According to r2SCAN-D4//ωB97X-D3(BJ), the gas-phase dissociative ionization e⁻ + SnF2(OH) → SnF(OH) + F⁺ + 2 e⁻ (remark: not checked against measurements) has a reaction threshold energy from thermochemistry at 0 K of 20.42 eV.
At the B2GP-PLYP-D3(BJ)//ωB97X-D3(BJ) level, the ionizing electron–Y(SH) collision yielding SH⁺ + Y + 2e in the gas phase (remark: not checked against measurements; an atom's spin-orbit lowering may be too small) shows a reaction threshold energy from thermochemistry at 0 K of 14.26 eV.